{"compound": "HfSe2", "system": "chlorine dopant on a selenium site in a sheet, 1/32 substitution", "method": "HSE06 hybrid DFT", "remark": "doubtful: the k-mesh, or the interpolation on it, may be too coarse", "calculated widest gap near the Fermi level [eV]": 1.369}
{"compound": "In2Al5P4Sb3", "space_group": "Cm", "system": "neutral P-on-Sb antisite (next to 3 Al and 1 In), 70-atom cell", "method": "TASK", "calculated widest gap near the Fermi level [eV]": 1.299, "calculated gap between filled and empty levels [eV]": 1.299}